| compound | symmetry | method | remark | maximum zone-center phonon frequency (no LO-TO splitting) [cm⁻¹] |
|---|---|---|---|---|
| CuCaAlSe3 | Cm | SG4 | without LO-TO splitting | 377 |
| GaVO4 (gallium vanadate) | P2/c | PET-OMAD-S (machine-learned potential) | without LO-TO splitting | 807 |
| Sc3Ag2 | I4/mmm | GGA-PBEsol | without LO-TO splitting | 226 |
| TaIr2Co | Ama2 | HSE06 hybrid DFT | without LO-TO splitting | 244 |
| NiPd3 | Cmmm | GGA-PBEsol | without LO-TO splitting | 270 |
| InB3P4 | P-4m2 | MACE-MPA-0 (machine-learned potential) | without LO-TO splitting | 525 |
| VPt2SSe5 | P3m1 | r2SCAN+rVV10 | without LO-TO splitting | 320 |
| Pb3SSeTe | P3m1 | GGA-PBEsol | without LO-TO splitting | 189 |
| AgSe2O5 | C2/c | SevenNet-l3i5+D3(BJ) (machine-learned potential) | without LO-TO splitting | 765 |
| CsNa2SbSe4 | I-42m | MACE-MPA-0 (machine-learned potential) | without LO-TO splitting | 231 |
| Ta4Pd | I4/m | BEEF-vdW | without LO-TO splitting | 175 |
| SrPtNi4 | P-6m2 | SevenNet-l3i5 (machine-learned potential) | without LO-TO splitting | 262 |
| Ni3Au2AgGa2 | Amm2 | PET-OMat-S (machine-learned potential) | without LO-TO splitting | 220 |
| MgCu2SiS2Se2 | C2 | r2SCAN meta-GGA | without LO-TO splitting | 485 |
| MnCo3Fe2Ni2 | P-4m2 | r2SCAN meta-GGA | not the ground state; doubtful; without LO-TO splitting | 310 |
| Ga3Al5N7As | P3m1 | PET-MAD-S 1.6 (machine-learned potential) | without LO-TO splitting | 831 |